formula	case	functional	remark	result
α-cristobalite SiO2(101) surface with 4.9 single silanols/nm²	etch step (*O)SiF3 + H2O(g) → *OH + SiF3(OH)(g) (H2O breaking the last Si-O back bond), simulation box with 1.63 nm² in-plane area	rev-vdW-DF2//r2SCAN+rVV10	r2SCAN+rVV10 missed its lab check on barriers	activation barrier (from the adsorbed state) 1.19 eV; transition-state energy (relative to the separated reactants) 0.66 eV; reverse barrier (from the adsorbed products) 1.01 eV
Si(100)-(2×1), with one F on each dimer atom	etch step (*Ge)SiF3 + F(g) → *Ge• + SiF4(g) (F• breaking the last Si-Ge back bond, from the Si side; once the site has reacted with 2 F2; Ge in place of two of the site's Si neighbours), 1.18 nm² cell	r2SCAN+rVV10	this method missed its lab check on barriers; no saddle was found; semilocal DFT tends to lower or remove radicals' barriers	activation barrier (from the start of the path) 0.00 eV